[DFT (PBEsol)] Rb2TiF5 [Immm]: net moment = 0.12 μB per atom
[DFT-LDA] ordered Sn0.5Ge0.5 [P-4m2], silicon atom occupying a tin lattice site (SiSn) (site 1 of 2), 1-in-16 replacement: substitution energy = 0.13 eV